{"formula": "tetragonal K2BaPtO4", "sg": "I-4m2", "case": "+2% biaxial strain in (001), no Poisson relaxation", "xc": "PBEsol", "N(E) within ~0.2 eV of EF [states/eV per atom]": 1.419, "E(ε) − E(0) [meV atom⁻¹]": 7.799, "direction-averaged in-plane stress σip (positive for tension) [GPa]": 3.585}
{"formula": "Pt5CoAl4", "sg": "P4/mmm", "xc": "vdW-DF-C09", "N(E) within ~0.2 eV of EF [states/eV per atom]": 0.724, "electron spin polarization in an energy window around EF [%]": -45.22, "maximum atom-resolved spin moment [μB]": 1.772}
{"formula": "tetragonal ScPt5Ga2", "sg": "I4/mmm", "xc": "PBEsol", "N(E) within ~0.2 eV of EF [states/eV per atom]": 0.223}
{"formula": "rhombohedral Mg2RhAl3", "sg": "R-3m", "case": "P = 20 GPa", "xc": "HSE03", "N(E) within ~0.2 eV of EF [states/eV per atom]": 0.257}
{"formula": "hexagonal CdGa2SiO6", "sg": "P-6m2", "case": "using the ZnGa2SiO6 cell parameters", "xc": "PBEsol", "N(E) within ~0.2 eV of EF [states/eV per atom]": 0.073}
{"formula": "tetragonal AuZn2Ag", "sg": "P4/mmm", "xc": "r2SCAN", "N(E) within ~0.2 eV of EF [states/eV per atom]": 0.232, "Fermi velocity averaged over the Fermi surface [10⁵ m/s]": 14.16, "G_VRH [GPa]": 24.89, "VRH Young's modulus [GPa]": 69.83, "elastic tensor component C11 [GPa]": 127.8, "elastic tensor component C12 [GPa]": 116.9}
{"formula": "tetragonal CaNiGa6", "sg": "P4/mmm", "xc": "PBEsol", "N(E) within ~0.2 eV of EF [states/eV per atom]": 0.279, "G_VRH [GPa]": 35.99, "VRH Young's modulus [GPa]": 93.54, "elastic tensor component C11 [GPa]": 131.0, "elastic tensor component C12 [GPa]": 34.56, "elastic tensor component C13 [GPa]": 60.61}
{"formula": "orthorhombic Zr3AlO", "sg": "Cmcm", "case": "(001)-plane biaxial strain: +0.5%", "xc": "LDA", "N(E) within ~0.2 eV of EF [states/eV per atom]": 0.582}
{"formula": "orthorhombic Pb2HgZnSe4", "sg": "Pmmm", "xc": "r2SCAN", "N(E) within ~0.2 eV of EF [states/eV per atom]": 0.286}
{"formula": "tetragonal VPd2Au", "sg": "P4/mmm", "xc": "PBEsol", "N(E) within ~0.2 eV of EF [states/eV per atom]": 0.844, "Fermi velocity averaged over the Fermi surface [10⁵ m/s]": 4.260}
{"formula": "L12 FePt3", "sg": "Pm-3m", "case": "+1.6% biaxial strain in the (001) plane, other dimensions held", "xc": "PBEsol", "remark": "not the ground state", "N(E) within ~0.2 eV of EF [states/eV per atom]": 1.197, "Fermi velocity averaged over the Fermi surface [10⁵ m/s]": 2.986, "electron spin polarization in an energy window around EF [%]": -42.41, "maximum atom-resolved spin moment [μB]": 3.242, "E(ε) − E(0) [meV atom⁻¹]": 12.17, "direction-averaged in-plane stress σip (positive for tension) [GPa]": 8.269, "lab value": "unstrained FePt3 (Pm-3m): ordered moment 3.3 μB (for Fe)"}
{"formula": "rhombohedral Rh4PdSi2", "sg": "R-3m", "xc": "LDA+SOC", "N(E) within ~0.2 eV of EF [states/eV per atom]": 0.633}
{"formula": "tetragonal NpRh2Ge2", "sg": "I4/mmm", "xc": "HISS", "N(E) within ~0.2 eV of EF [states/eV per atom]": 0.281, "electron spin polarization in an energy window around EF [%]": 2.42, "maximum atom-resolved spin moment [μB]": 3.886}
{"formula": "orthorhombic La4RhLi3", "sg": "Pmm2", "case": "using the La4RhCu3 cell parameters", "xc": "HSEsol", "N(E) within ~0.2 eV of EF [states/eV per atom]": 0.651}
{"formula": "rhombohedral Nb3Cr3Ge2", "sg": "R32", "xc": "MS-B86bl", "N(E) within ~0.2 eV of EF [states/eV per atom]": 0.506}
{"formula": "tetragonal FePdSb", "sg": "P4/nmm", "xc": "HSE12s", "N(E) within ~0.2 eV of EF [states/eV per atom]": 0.317, "electron spin polarization in an energy window around EF [%]": -12.34, "maximum atom-resolved spin moment [μB]": 3.468}
{"formula": "rhombohedral Li2CaAg2P2", "sg": "R-3m", "case": "(10-10)-plane biaxial strain: -2.4%", "xc": "HSE06", "N(E) within ~0.2 eV of EF [states/eV per atom]": 0.026}
{"formula": "ReCo2Ge", "sg": "Fm-3m", "xc": "PBEsol+SOC", "N(E) within ~0.2 eV of EF [states/eV per atom]": 1.663, "maximum atom-resolved spin moment [μB]": 1.091, "maximum on-site orbital magnetic moment (absolute value) [μB]": 0.106}
{"formula": "B2 PtTi", "sg": "Pm-3m", "case": "at 16 GPa", "xc": "MS2", "N(E) within ~0.2 eV of EF [states/eV per atom]": 1.189, "Fermi velocity averaged over the Fermi surface [10⁵ m/s]": 4.428}
{"formula": "cubic AgCu4Sn", "sg": "F-43m", "xc": "PBEsol", "N(E) within ~0.2 eV of EF [states/eV per atom]": 0.386}
{"formula": "tetragonal Co2CuAl3", "sg": "P4/mmm", "case": "(100)-plane biaxial strain: +0.75%", "xc": "LDA", "N(E) within ~0.2 eV of EF [states/eV per atom]": 0.415, "E(ε) − E(0) [meV atom⁻¹]": 1.178, "direction-averaged in-plane stress σip (positive for tension) [GPa]": 2.125}
{"formula": "tetragonal W3Si2", "sg": "P4/mbm", "case": "(001)-plane biaxial strain: -1%", "xc": "optB86b-vdW", "remark": "doubtful", "N(E) within ~0.2 eV of EF [states/eV per atom]": 0.501}
{"formula": "W4Al3", "sg": "I4/mmm", "xc": "TM", "N(E) within ~0.2 eV of EF [states/eV per atom]": 0.476}
{"formula": "trigonal CaYLi2Pb2", "sg": "P-3m1", "case": "using the CaYLi2Sn2 cell parameters", "xc": "r2SCAN", "N(E) within ~0.2 eV of EF [states/eV per atom]": 0.427}